DFT results

compound, symmetry, method, compression modulus [GPa]
PtCu3, "Pm-3m, cubic", r2SCAN, 190